DFT results

TiSnS₂ (titanium tin sulfide) (space group P3̄m1, no. 164) by r²SCAN+rVV10 → volume 21.0 Å3/atom
W-Re-Rh compound W₂ReRh₃ (space group P2/c, no. 13) by DFT-r2SCAN → vF (rms) 5.38 10⁵ m/s